First-principles data

Formula; Space group; Functional; Remark; net spin moment [μ_B/atom]
Mo2RuTe4; P-1; r2SCAN+rVV10; -; 0.00
Zr3Sc2N4; R-3m; r2SCAN; -; 0.00
CdMgSr3Sb2Te2; P2/m; r2SCAN+rVV10; -; 0.00
CdSc2S4; Fd-3m; r2SCAN+rVV10; -; 0.00
Ca11MgGa8Al3Si12AsN36; P1; r2SCAN; -; 0.00
ZnTiV2N2; P63/mmc; r2SCAN; -; 0.00
CdPbCaF6; P-3m1; r2SCAN+rVV10; -; 0.00
VRhMgO4; Imma; SCAN; -; 0.00
W4Ba5O15; P6_3/mmc; r2SCAN; the magnetic order is undecided; 0.00
CuNb3F18; R-3; r2SCAN+rVV10; the magnetic order is undecided; 0.09
TiV4MnRu2; P4/mmm; r2SCAN; the magnetic order is undecided; 0.00
Rh7W; Fm-3m; r2SCAN; -; 0.00
La2Sr2SiTe2Se; R-3m; r2SCAN+rVV10; -; 0.00
Ba7Cl2F12; P-6; r2SCAN; -; 0.00
MgPbTeO6; P321; r2SCAN; -; 0.00
Ta3HfCu3O11; R-3c; r2SCAN+U; -; 0.00
Sc2KOTe2; P4/mmm; PBEsol; -; 0.00
InAuHf; P-62m; r2SCAN; -; 0.00
KMn4O8; I4/m; PBEsol; -; 0.00
Ga2Cu2SF6; Fd-3m; r2SCAN; -; 0.00
AcRbS2; R-3m; r2SCAN+rVV10; -; 0.00
CuScSi2O6; C2/c; HSE06; -; 0.00
LiZn2AlTe4; I-42m; r2SCAN; -; 0.00
ReW4Si10; I4/m; r2SCAN; -; 0.00
Ru7TaTi6; R-3; r2SCAN; -; 0.00
Ga8Al7PbAs16; Fmm2; r2SCAN; -; 0.00
CuBSeS; Cc; r2SCANh; -; 0.00
Mo3IrBiO12; P2_1/c; r2SCAN; -; 0.00
FeMnNaO4; P-1; r2SCAN+U; the magnetic order is undecided; 0.00
Pt2Cr2N; P6_3/mmc; PBEsol; -; 0.00
GdGa23B8N32; P1; r2SCAN; the magnetic order is undecided; 0.11
CuGe6Te7; R-3; r2SCAN+rVV10; -; 0.00